DFT results

[rMGGAC] Al4N3P (space group Pm, no. 6), Sb on the P site (SbP), 1 out of 4: calculated widest gap in the density of states around EF = 0.957 eV, calculated ε(lowest unoccupied) − ε(highest occupied) = 0.612 eV
[SCAN+rVV10] Mg2SeI2 (space group P-3m1, no. 164): hole eff. mass (directional harmonic avg.) = 0.574 m_0
[HSE] BeCdSnPbAs4 (space group C2, no. 5): calculated band gap = 0.3 eV
[r2SCAN+rVV10+SOC] Y8Ge5Te (space group I-4): density of electronic states g(E) within roughly 0.4 eV on either side of the Fermi level = 0.665 states/eV per atom
[HSE] AcMoGeO6 (space group P312), neutral Ge interstitial, 27-atom cell (remark: doubtful): total magnetization of the cell = 3 μ_B, largest single-site spin moment (m_max) = 1.650 μ_B
[GAM] V3C, (100)-oriented film, thickness of about 8 Å, with substitution of the outermost V by Nb: E_vac − EF = 4.3 eV
[GGA-PBEsol] PuCl3, sheet: lattice parameter a = 3.847 angstrom, b-axis lattice constant = 8.443 angstrom, vertical distance between the top and bottom atoms = 4.074 angstrom
[optB88-vdW] Mn5Si3-type Y5Si3, Bi on the Si site (BiSi), 1 out of 12: density of electronic states g(E) within roughly 0.4 eV on either side of the Fermi level = 0.678 states/eV per atom
[HSEsol] keatite (silica), Ga on the Si site (GaSi) (site 1 of 2), 1 out of 12 (remark: doubtful): calculated ε(lowest unoccupied) − ε(highest occupied) = 0.193 eV
[HSE] CrFe2AlB4 (space group Pmmm), Zn substituting for Al, 1 in 4 (remark: doubtful: it includes the strain energy of another functional's geometry): substitution energy E_sub = 1.6 eV
[SevenNet-0 (machine-learned potential)] (100) Zr4RhGe surface (space group I422, no. 97), 13.1 Å thick layer: surface energy γ = 1.9 J/m2
[SevenNet-l3i5 (machine-learned potential)] SrNi4Sn2 (space group I4/mcm), (101) surface, 13.7 Å film: surface energy γ = 1.0 J/m2